MACE-MPA-0 (machine-learned potential) gives KRuHf2O6 in C2/m a formation energy of -2.51 eV per atom.

PBE+D3(BJ) predicts that 2H-WSSe in P6_3mc has a formation energy of -0.76 eV per atom.

PET-OMat-S (machine-learned potential) predicts that HfTaNb2N4 in P-6m2 (P-6m2 ordering, 20% unlike pairs) has a formation energy of -1.25 eV per atom.

PBE+D3(BJ) predicts that Ti3ReS4Se4 in P-6m2 has a formation energy of -0.92 eV per atom.

PET-OMat-S (machine-learned potential) predicts that PbGe4Se5 in I4/mmm has a formation energy of -0.24 eV per atom.

PET-MAD-S 1.6 (machine-learned potential) predicts that Hf2TiC3 in I4/mmm has a formation energy of -1.06 eV per atom.

WC gives GeSi2O6 in C222 (remark: doubtful: it includes the strain energy of another functional's geometry) a formation energy of -2.34 eV per atom.

PET-MAD-S 1.6 (machine-learned potential) predicts that BaAlGeH in P3m1 has a formation energy of -0.64 eV per atom.

r2SCAN meta-GGA predicts that Ga3P2Sb in P3m1 has a formation energy of -0.34 eV per atom.

SevenNet-0 (machine-learned potential) predicts that ordered Ga0.375Al0.625N in P3m1 (P3m1 ordering, 12% unlike pairs) has a formation energy of -1.10 eV per atom.

PW91 predicts that Sn3ZrPtS7 in I4mm (remark: doubtful: it includes the strain energy of another functional's geometry) has a formation energy of -0.45 eV per atom.

PET-OMAD-S (machine-learned potential) predicts that La2ScTl9 in P-3m1 has a formation energy of -0.27 eV per atom.

MS2 predicts that MgHg2SnO5 in P3m1 (remark: doubtful: it includes the strain energy of another functional's geometry) has a formation energy of -1.06 eV per atom.

DFT (PBE) predicts that Al4TaC4 in P-3m1 has a formation energy of -0.22 eV per atom.

DFT (PBE) predicts that Au2HgGeS4 in I-42m (remark: doubtful: it includes the strain energy of another functional's geometry) has a formation energy of -0.07 eV per atom.

DFT (PBEsol) gives ZnPbBi2 in P4/mmm a formation energy of 0.14 eV per atom.